Al3 N5 Ni1 Si1 (P$\bar{4}$2m)
functional: r2SCAN
ΔH$_{f}$: -1.23 eV/atom

Ni4 P3 Sr1 Zn1 (Cmcm)
functional: r2SCAN
ΔH$_{f}$: -0.64 eV/atom

InSbO$_{4}$ (indium antimonate) (P2$_{1}$/c)
functional: r2SCAN+rVV10
V/N: 12.1 A^3/atom

Co2 Fe2 Ge1 Sn1 Ti2 (P4mm), double counting: fixed, bands: r2scan, kelvin: 600
functional: r2SCAN+DMFT at 600 K with a fixed double counting
smaller of the magnetic-ion shares of the valence and conduction band edge states in DMFT, taken as 0 when no gap exists or a wide band sets it: 0.00 %

Al3 C3 Fe1 (R3m)
functional: r2SCAN
shear modulus μ: 84 GPa
elastic modulus (E): 214 GPa

Ca$_{2}$Sn (dicalcium stannide) (P4/nmm)
functional: r2SCAN
shear modulus μ: 20 GPa
elastic modulus (E): 50 GPa

Al1 Nb1 Rh2 (P4/mmm), (001)-oriented surface
functional: r2SCAN
γ$_{surf}$: 2.66 J/m2

Be1 H6 Rb2 Sr1 (P3)
functional: r2SCAN
total magnetic moment per atom: 0.00 μB/atom

Ag1 Sb1 Se1 Te1 (R3m)
functional: r2SCAN+rVV10
shear modulus μ: 22 GPa
elastic modulus (E): 60 GPa

Bi2 O5 Pt1 (P1), nonmagnetic calculation
functional: r2SCAN+rVV10
ΔH$_{f}$: -1.10 eV/atom

RhVS3 (P3)
functional: r2SCAN+rVV10
remark: the magnetic order is undecided
total magnetic moment per atom: 0.15 μB/atom

ZrNbAl (Pmmm)
functional: r2SCAN
calculated density: 6.22 g cm⁻³
decomposition energy (negative if stable): 11 meV/atom
cohesion energy: 5.61 eV/atom
density of states at the Fermi level: 0.66 per eV per atom

Li1 Mn3 O4 (Cmmm)
functional: r2SCAN+U
maximum on-site magnetic moment: 4.08 μB
volume magnetization μ$_{0M}$: 0.00 T
absolute DOS spin polarization at E$_{F}$: 0.00 %
energy gain of the FM state over the most stable alternative spin configuration: -51 meV per magnetic atom

La3Ag3Al2 (Pmmm)
functional: r2SCAN
total magnetic moment per atom: 0.00 μB/atom

Ga1 N2 Ti1 (R3m)
functional: r2SCAN
V/N: 10.4 A^3/atom

CaIn$_{2}$O$_{4}$ (calcium indate) (Cmcm)
functional: r2SCAN
total magnetic moment per atom: 0.00 μB/atom

Ba1 Se6 Sn1 Y2 (P2$_{1}$/m)
functional: r2SCAN
V/N: 28.2 A^3/atom

C2 Ta1 Ti2 (R$\bar{3}$m)
functional: r2SCAN
total magnetic moment per atom: 0.13 μB/atom

Al1 In1 O4 Sr1 (R$\bar{3}$)
functional: r2SCAN
calculated density: 4.53 g cm⁻³
decomposition energy (negative if stable): 103 meV/atom
cohesion energy: 5.42 eV/atom

Al4 Fe1 Na1 O8 (P2/m), (100)-oriented surface
functional: r2SCAN+U
remark: may be polar
γ$_{surf}$: 1.36 J/m2

Mn2FeRu (P4/mmm)
functional: r2SCAN
ΔH$_{f}$: -0.04 eV/atom

Cr2 O8 P2 Zn1 (C2/c)
functional: r2SCAN+U
computed band gap E$_{g}$: 1.89 eV

Ni4Al6O15(BO3) (Pm)
functional: r2SCAN
maximum on-site magnetic moment: 1.94 μB
volume magnetization μ$_{0M}$: 0.00 T
energy gain of the FM state over the most stable alternative spin configuration: -44 meV per magnetic atom

Fe3 Ir2 O9 Sc1 (P6$_{3}$/mcm)
functional: r2SCAN
ΔH$_{f}$: -1.64 eV/atom